* InS (indium monosulfide) [P6$_3$/mmc], initially NiAs-type: optB86b-vdW ΔE$_f$ -0.51 eV per atom [experiment: InS (Pnnm): formation enthalpy = -133.9 kJ/mol (298 K)]
* Ho$_3$Co$_2$Si$_7$ [Amm2]: GGA-PBE ΔE$_f$ -0.67 eV per atom
* HfTeSe [P3m1]: PET-MAD-S 1.6 (machine-learned potential) (remark: doubtful: it includes the strain energy of another functional's geometry) ΔE$_f$ -1.25 eV per atom
* In$_2$CO [R-3m]: GGA-PBEsol ΔE$_f$ 0.04 eV per atom
* Nb$_3$V$_3$Fe$_5$Zn [R3m]: GGA-PBE ΔE$_f$ -0.08 eV per atom
* Pb$_2$SnTiO$_6$ [I4mm]: GGA-PBEsol ΔE$_f$ -1.93 eV per atom
* hexagonal VReS₂Se₂ [P6̄m2, hexagonal]: GGA-PBEsol (remark: doubtful: it includes the strain energy of another functional's geometry) ΔE$_f$ -0.55 eV per atom
* BaPbZr$_2$O$_6$ [Amm2]: GGA-PBEsol ΔE$_f$ -2.98 eV per atom
* RbAgBr$_2$ [P-3m1]: PET-OMat-S (machine-learned potential) ΔE$_f$ -1.09 eV per atom
* NiTi2 [Fm-3m]: GGA-PBE ΔE$_f$ 0.05 eV per atom [experiment: NiTi2 (Fd-3m): formation enthalpy = -80.4 kJ/mol (298 K)]
* Ta$_3$WS$_8$ [Imm2]: PET-OMAD-S (machine-learned potential) (remark: doubtful: it includes the strain energy of another functional's geometry) ΔE$_f$ -1.08 eV per atom
* PbSc$_2$ZrO$_6$ [I-42m]: SevenNet-l3i5 (machine-learned potential) ΔE$_f$ -2.78 eV per atom
* MgCuFeF$_6$ [P321]: PBE+U ΔE$_f$ -2.69 eV per atom
* ordered Sn$_{0.25}$Ge$_{0.75}$O$_2$ [P3m1]: GGA-PBE ΔE$_f$ -1.41 eV per atom
* BaSnNb$_2$O$_6$ [P4/mmm]: LAK (remark: doubtful: it includes the strain energy of another functional's geometry) ΔE$_f$ -2.49 eV per atom
* Sn$_2$GeSe$_3$ [P-3m1]: r²SCAN (remark: doubtful: it includes the strain energy of another functional's geometry) ΔE$_f$ -0.32 eV per atom
* ordered Cs$_3$OBr$_{0.5}$I$_{0.5}$ [P4/mmm]: SevenNet-0 (machine-learned potential) ΔE$_f$ -1.30 eV per atom
* Rb$_4$CoGe$_2$O$_7$ [P-1]: PBE+U ΔE$_f$ -1.94 eV per atom
* GaTeCl, nanosheet: GGA-PBE ΔE$_f$ -0.76 eV per atom
* CuAgB2H8 [P3m1]: GGA-PBEsol ΔE$_f$ 0.10 eV per atom
* SbP$_4$TaO$_{10}$ [Pc]: GGA-PBE ΔE$_f$ -1.67 eV per atom
* ordered InAs$_{0.5}$Sb$_{0.5}$ [P-4m2]: GGA-PBE ΔE$_f$ -0.16 eV per atom
* ordered Ba$_{0.5}$Sr$_{0.5}$ZrO$_3$ [Amm2], starting from the monoclinic Cm structure: MACE-MPA-0 (machine-learned potential) ΔE$_f$ -3.37 eV per atom
* Ti2N2O [Cmc21]: GGA-PBEsol (remark: doubtful: it includes the strain energy of another functional's geometry) ΔE$_f$ -1.84 eV per atom